Computed values

bare Si(001)-2×1 surface, reaction SiCl4(g) → SiCl3* + Cl* (dissociative adsorption; the two halves go to the two atoms of one dimer) at whichever two nearby dimer atoms give the lowest path (bare Si and bare Si), 2.36 nm² cell
functional: r²SCAN+rVV10
zero-point correction to Ea from the adsorbed state: 0.00 eV
ZPE correction to the apparent activation barrier, measured from the separated reactants: 0.01 eV
ZPE correction to the adsorption energy of the unreacted adsorbed state: 0.01 eV
ΔE_ZPE of the product state, referenced to the separated reactants: 0.03 eV

α-cristobalite SiO2(101) with 4.9 single silanols per nm², etch step (*O)2SnF2 + HF(g) + H2O(g) → (*O)SnF3···*OH + H2O(g) (HF adding across the Sn-O back bond, with H2O as the proton's relay; once the site has reacted with 1 HF; Sn in place of the reacting Si atom; the site also has a dative bond to *OH), 1.63 nm² cell
functional: r²SCAN+rVV10
remark: the saddle covers only a later part of the step
zero-point correction to the activation barrier (from the start of the path): -0.06 eV
change in zero-point energy from the separated reactants to the transition state: 0.13 eV